CsHg (space group Pm-3m) was studied in r²SCAN+rVV10+SOC (remark: doubtful), where its energy relative to the P-1 structure equals 49.19 meV/atom.